Calculated properties

A pair made of a N self-interstitial and P replacing N in Ga1 N1 (charge 0, spin 1/2, about Cs symmetry, nucleus: Ga with 3 N at 1.92 to 1.93 Å and 1 P at 2.17 Å, 2.17 Å from the atom with the most spin) was studied in DD-PBE0 on HSE06 geometries (remark: the isotropic part lacks core polarization), where its ⁶⁹Ga isotropic hyperfine coupling equals -56.8 MHz and its Ga-69 dipolar hyperfine constant A_dip (A∥ = A_iso + 2A_dip) equals -3.73 MHz.